| compound | space group | case | theory | cell volume per atom [Å^3/atom] |
|---|---|---|---|---|
| Cd2AsCl | R3m | under biaxial strain of +1.6% in the (0001) plane | PET-OMAD-S (machine-learned potential) | 29 |
| HfIrSi2 | Pmma | - | DFT (PBE) | 16 |
| TaVN2 | P-6m2 | under biaxial strain of -1.2% in the (10-10) plane | DFT (PBE) | 10 |
| ordered In0.25Ga0.75Se | Cm | - | PET-OMAD-S+D3(BJ) (machine-learned potential) | 24 |